DFT results

| formula | symmetry | case | theory | near-Fermi-level density of states (DOS, window half-width ≈ 0.4 eV) [states/eV per atom] |
|---|---|---|---|---|
| CaMg₃Al₈ | No. 156 | gallium replacing aluminum (GaAl) (site 4 of 4), substituted fraction x = 1/24 | BEEF-vdW | 0.433 |